Simulation summary

Q: What does r2SCAN give for a (11-20) slab of InSbTe2 (space group R3m, No. 160) (10.7 Å film)?
A: The electron affinity (EA) is 3.87 eV.

Q: What does r2SCAN give for the (110) surface of In2SnS (space group I-42d) (8.8 Å film)?
A: The electron affinity (EA) is 3.81 eV.

Q: What does PBEsol give for a 2D sheet of ordered Sn0.5Ge0.5Se?
A: The electron affinity (EA) is 3.50 eV.

Q: What does HSE06 give for the (010) surface of Ag2HgSiSe3Te (space group Cm) (16.7 Å film)?
A: The electron affinity (EA) is 4.63 eV.

Task: estimate the SCAN+rVV10 result for a (0 1 0) slab of CdHgZnSe3 (space group Cm, No. 8) (6.3 Å film).
Answer: electron affinity (EA) 4.25 eV

Q: What does LDA give for a (11-20) slab of GaAlAsSb (space group R3m, No. 160) (4.2 Å film)?
A: The electron affinity (EA) is 3.83 eV.

Q: What does MS2 give for the (100) surface of Rb2BaSn2Se4 (space group C2/m) (8.1 Å film)?
A: The electron affinity (EA) is 3.24 eV.

Q: What does HSE06 give for a (11-20) slab of InGa2B2Sb5 (space group R3m, No. 160) (4.1 Å film)?
A: The electron affinity (EA) is 3.78 eV.

Q: What does r²SCAN+D3(BJ) give for a sheet of TaO2I (space group Cmcm) (1 layer)?
A: The electron affinity (EA) is 4.80 eV.

Q: What does PBEsol give for a (1 0 0) slab of ordered HgS0.4Te0.6 (space group I-4m2, No. 119) (4.4 Å film) (remark: doubtful: the cells may differ in a second way, such as a distortion that only some of them made, so their differences needn't come from the stated change)?
A: The electron affinity (EA) is 4.15 eV.

Q: What does r2SCAN give for a 2D sheet of U4O8Br3Cl (remark: doubtful)?
A: The electron affinity (EA) is 6.40 eV.

Q: What does PBEsol+U give for a 2D sheet of UO2F2?
A: The electron affinity (EA) is 5.03 eV.

Task: estimate the LDA result for a 2D sheet of 4H-PbI2 (3 layers).
Answer: electron affinity (EA) 4.28 eV

Q: What does r2SCAN give for a (0 0 1) slab of RhGeTe (space group Pbca, No. 61) (11.5 Å film)?
A: The electron affinity (EA) is 4.82 eV.

Task: estimate the SCAN+rVV10 result for neutral antisite Cl on the Br sublattice in a sheet of ZrBrCl (36-atom cell) (remark: doubtful).
Answer: electron affinity (EA) 3.01 eV

Q: What does r2SCAN give for a (1 0 0) slab of ordered Cd0.2Zn0.8S (space group Imm2, No. 44) (5.8 Å film)?
A: The electron affinity (EA) is 3.51 eV.